DFT results

- Mo4S3Se3Te2 (space group Cm): r2SCAN+D3(BJ) lattice constant a 26.71 Å, lattice constant b 3.305 Å, lattice constant c 5.718 Å
- rock-salt CrN: PBEsol (remark: not the ground state; doubtful: the k-mesh, or the interpolation on it, may be too coarse) lattice constant a 4.058 Å [experimental value: a = 4.15 Å (cubic, 298 K)]
- LaPtGe3 (space group P2/m): r2SCAN lattice constant a 4.358 Å, lattice constant b 4.302 Å, lattice constant c 11.43 Å, β of the conventional cell 100.7 °
- Sr2CaIr (space group Pnma), iron atom occupying an iridium lattice site, 1 in every 8 substituted: r2SCAN lattice constant a 7.927 Å, lattice constant b 9.921 Å, lattice constant c 6.950 Å, mean distance from the doped site to its 8 nearest neighbours 3.281 Å, change in volume per atom 1.584 %
- YbH2O2Cl (space group P21/m), hafnium atom occupying an ytterbium lattice site, x_Hf = 12.5%: r2SCAN lattice constant a 6.191 Å, lattice constant b 3.529 Å, lattice constant c 6.588 Å, mean distance from the doped site to its 6 nearest neighbours 2.186 Å, change in volume per atom -0.521 %
- B2 YbCd: r2SCAN lattice constant a 3.743 Å [experimental value: a = 3.809 Å (CsCl type, 298 K)]
- AuCu5Sn3Bi3 (space group P3m1), silver atom occupying a copper lattice site (site 1 of 5), 1 in every 15 substituted: r2SCAN lattice constant a 4.320 Å, lattice constant c 15.59 Å, mean distance from the doped site to its 8 nearest neighbours 2.830 Å, change in volume per atom 1.257 %
- Ru6ZnSi5 (space group C2/m): r2SCAN lattice constant a 7.157 Å, lattice constant b 12.38 Å, lattice constant c 4.122 Å
- PtNiF2 (space group R-3m): r2SCAN lattice constant a 2.765 Å, lattice constant c 27.30 Å
- Sr2Pd6Sn (space group C2/m): r2SCAN lattice constant a 10.13 Å, lattice constant b 5.832 Å, lattice constant c 6.346 Å, density 8.540 g/cm³, mean distance to the nearest neighbour 2.733 Å, β of the conventional cell 104.7 °
- Ba2SrPbSe4 (space group P2/m): r2SCAN lattice constant a 7.870 Å, lattice constant b 4.555 Å, lattice constant c 7.897 Å
- TiNb3Ga2 (space group Cmmm): PBEsol lattice constant a 3.561 Å, lattice constant b 12.99 Å, lattice constant c 4.213 Å, density 7.942 g/cm³, mean distance to the nearest neighbour 2.757 Å, shortest distance between two atoms 2.756 Å